{"formula": "tetragonal RhPb2", "sg": "I4/mcm", "case": "neutral O_i, in the rhodium-rich limit, using a cell of 24 atoms", "xc": "GGA-PBE", "formation energy E_f [eV]": -0.74}
{"formula": "orthorhombic HfSnO4(100)", "sg": "Cmmm", "case": "slab thickness = 10.2 Å", "xc": "MS2", "electron affinity [eV]": 5.96}